crystal  symmetry  system  functional  result
Ba₃HfTi₂O₉  Pmm2  -2.4% biaxial strain in the (100) plane  GGA-PBE  energy relative to the unstrained cell 14.75 meV/atom; mean in-plane stress, positive in tension -7.290 GPa
B20 NiSi  P2₁3  +4.5% uniaxial strain along [110]  PET-OMat-S (machine-learned potential)  energy relative to the unstrained cell 6.493 meV/atom; uniaxial stress, positive in tension 3.674 GPa
α-B  R-3m  +0.75% uniaxial strain along [1-100]  CHGNet 0.3.0 (machine-learned potential)  energy relative to the unstrained cell 0.048 meV/atom; uniaxial stress, positive in tension 0.235 GPa
stishovite (SiO₂)  P4₂/mnm  +6.75% shear strain between [001] and [110]  non-SCC DFTB (tight binding)  energy relative to the unstrained cell 30.05 meV/atom; shear stress 19.10 GPa
ordered Hf₀.₇₅Zr₀.₂₅O₂  P4̄m2  +0.75% biaxial strain in the (100) plane  PET-OMat-S (machine-learned potential)  energy relative to the unstrained cell 1.020 meV/atom; mean in-plane stress, positive in tension 1.891 GPa
Pt₂Pd₂GeSi₃  Pm  -2% biaxial strain in the (001) plane  PET-OMAD-S (machine-learned potential)  energy relative to the unstrained cell 8.468 meV/atom; mean in-plane stress, positive in tension -4.472 GPa
HfTiNi2Sn2  Pmn21  +3% biaxial strain in the (100) plane  PET-MAD-S 1.6 (machine-learned potential)  energy relative to the unstrained cell 21.52 meV/atom; mean in-plane stress, positive in tension 6.114 GPa
willemite-II Si3N4  I-43d  -2% uniaxial strain along [111]  r²SCAN  energy relative to the unstrained cell 6.634 meV/atom; uniaxial stress, positive in tension -11.21 GPa